Computed values

## gaseous Si(nBu)Cl2, name: butyldichlorosilicon
G0W0@ωB97X-D3(BJ)//ωB97X-D3(BJ) results
remark: not checked against measurements
binding energy of occupied level 19 counted down from the HOMO, degenerate levels counted once: 23.7 eV
binding energy of occupied level 20 counted down from the HOMO, degenerate levels counted once: 25.1 eV
binding energy of occupied level 21 counted down from the HOMO, degenerate levels counted once: 25.5 eV
binding energy of occupied level 22 counted down from the HOMO, degenerate levels counted once: 25.8 eV

## B4 zinc oxide, Pb replacing Zn (PbZn), net magnetization 0 μB (q = +2), 1 μB (q = +1)
DD-r2SCAN + one-dimensional multiphonon theory with HSE06 coupling results
remark: from an extrapolated curve; such values missed their lab check badly, and real capture can be far faster
electron capture cross section by direct multiphonon emission at 300 K for the defect in charge state +2: 4.4e-15 cm²

## one chlorine atom introduced into the amorphous W36Si14N50 structure, in one cell, at the most stable site, with nearby atoms Si 2.12, W 2.53, W 3.14 Å away
r2SCAN meta-GGA results
remark: a most stable site has a host atom moved to another place, and a lower one may have been missed; a learned potential made the glass
lowest of the three normal-mode frequencies of chlorine in a rigid host: 194 cm⁻¹
second-highest of the three vibrational frequencies of Cl in the frozen host: 263 cm⁻¹
Cl vib. freq. (highest of 3, fixed host): 351 cm⁻¹

## InGaZnO4 quenched into the amorphous state at 270 K ps⁻¹, O atom (bonded to 2 In and 2 Ga; 3.16 Å from the defect) at an O vacancy with one H 4.0 Å away (charge -1; as H on metal; the missing O was bonded to 2 In and 1 Ga; the metals nearest to the vacant site are Zn at 1.7 Å, In at 2.0 Å, In at 2.5 Å, Zn at 3.0 Å and Ga at 3.5 Å)
r2SCAN meta-GGA results
remark: such values missed their lab check; a learned potential made the glass; it may ionize in a larger cell; metals trap two of the electrons, and in HSE06 such forms are almost never as stable as charge +1
¹⁷O quadrupole coupling C_Q (eQV_zz/h): 3.40 MHz
EFG asymmetry parameter η: 0.58

## rutile SnO2 [P42/mnm], Zn on Sn's site next to Zn on Sn's site, charge -3, spin 1/2, about Cs symmetry, nucleus: Sn with 6 O at 2.02 to 2.09 Å, 4.84 Å from the atom with the most spin, mean of 2 alike
r2SCAN on HSE06 geometries results
remark: the isotropic part lacks core polarization
isotropic ¹¹⁹Sn hyperfine coupling constant A_iso: 15.3 MHz
axial component b of the tin-119 hyperfine tensor (A∥ = A_iso + 2b): -0.79 MHz

## a-SiO2 with a free-OH surface coverage of 1.4 groups/nm², etch step (*O)3Si(OH) + HF(g) + NH3(g) → (*O)3SiF + H2O(g) + NH3(g) (HF replacing OH, with NH3 as the proton's relay), Si site with initial Si-O bond lengths of 1.62, 1.64, 1.64 and 1.66 Å, cleavage of the 1.62 Å bond, 1.45 nm² surface cell
r2SCAN+rVV10 results
remark: one patch of a glass that a learned potential made; one site of one small amorphous model; other bonds change too; the saddle covers only part of the step; the surface is metastable, as it has a lower form
zero-point vibrational energy (ZPVE) correction to the barrier height from the adsorbed state: -0.09 eV
change in zero-point energy from the separated reactants to the transition state: 0.17 eV

## amorphous In-Ga-O with In:Ga = 1:1, O atom (bonded to 1 In and 2 Ga; 2.79 Å from the defect) at an O vacancy holding one H (charge -1; as H on metal; the missing O was bonded to 3 In and 1 Ga; nearest metals Ga at 1.5 Å, In at 2.4 Å, In at 2.4 Å, In at 2.5 Å and Ga at 3.6 Å)
HSE06 on r2SCAN geometries results
remark: such values missed their lab check; a learned potential made the glass; it may ionize in a larger cell; metals trap two of the electrons, and in HSE06 such forms are almost never as stable as charge +1
¹⁷O quadrupole coupling C_Q (eQV_zz/h): 5.73 MHz

## amorphous In-Ga oxide (In:Ga = 1:5), O atom (neighbours Ga at 1.84 Å (which has 4 O), Ga at 1.93 Å (6 O), Ga at 1.93 Å (5 O); 3.26 Å from the defect) at an O vacancy (charge 0; the missing O was bonded to 1 In and 3 Ga; nearest metals Ga at 1.3 Å, In at 2.2 Å, Ga at 2.4 Å, Ga at 3.0 Å and In at 3.5 Å), 1 eV broadening, energy scale calibrated to ZnO's measured peak
r2SCAN with a full core hole results
remark: such values missed their lab check; a learned potential made the glass
O K-edge absorption onset at a cross section of 0.25 Mb: 532.63 eV
intensity-weighted mean energy of the O K-edge absorption (528–548 eV): 538.96 eV
energy of the 1st of 3 peaks in the oxygen K-edge X-ray absorption spectrum: 535.0 eV
E_peak (O K-edge XAS, 2nd of 3 peaks): 536.6 eV
position of the 3rd of 3 oxygen K-edge X-ray absorption peaks: 542.2 eV

## CuCl(110), reaction CuI* → Cu vacancy + CuI(g) at a top Cu atom (originally bonded to 3 Cl), 1.60 nm² cell
r2SCAN+rVV10 results
remark: not checked against measurements; the whole slab distorted, so it may not be the real surface
desorption energy (E_des) of the etch product: 3.15 eV

## CH3OH on MeCp-covered Ir(211) (MeCp coverage 1.6 nm⁻²), surface cell area 1.82 nm²
optB88-vdW//rev-vdW-DF2 results
remark: the same calculation in rev-vdW-DF2 missed its lab check on clean surfaces
adsorption energy (negative values indicate binding): -0.83 eV

## gallium on the aluminum site near the interface of a-Al2O3 on a-InGaZn4O7, 1.0 Å from interface 2 in a-Al2O3, coordinated by 5 O
TASK results
remark: one site in one model; shallow levels aren't counted
q for E_VBM ≤ E_F ≤ E_CBM in a-InGaZn4O7: 0.00 e

## near-interface V_Ge at pseudomorphic Ge on the (001) face of Si, 8.0 Å from interface 1 into the Ge, bonded to 4 Ge atoms
HSE06 hybrid DFT results
remark: one site in one model
net spin magnetic moment in charge state -1: 1 μ_B
R_min(Ge-Ge) across the vacancy (charge -1): 2.79 Å
largest atomic Hirshfeld spin population, on Ge, charge state -1: 0.15 μ_B